Calculated properties

SevenNet-l3i5 (machine-learned potential) predicts that InAl3As3Bi (space group Amm2) has a V/N of 27.7 Å3/atom.